Computed values

a Si dangling bond (backed by three O) with added S near the interface of SiO2 on Si0.75Ge0.25(110) strained to Si (4.3 Å into the amorphous SiO2 from interface 2) was studied in DFT (r2SCAN) (remark: one site in one model; shallow levels aren't counted; a lower structure may be missing), where its stable charge with the Fermi level at the VBM of Si0.75Ge0.25 equals 0.00 e and its stable charge with the Fermi level at the CBM of Si0.75Ge0.25 equals -1 e. Within TASK, Cu on Si's site near the interface of pseudomorphic Si0.75Ge0.25 on Si(001) (2.0 Å into the Si0.75Ge0.25 from interface 1, at a site bonded to 4 Si) (remark: one site in one model; shallow levels aren't counted) is found to have a stable charge with the Fermi level at the VBM of Si0.75Ge0.25 of 0.00 e and a stable charge with the Fermi level at the CBM of Si0.75Ge0.25 of -2 e.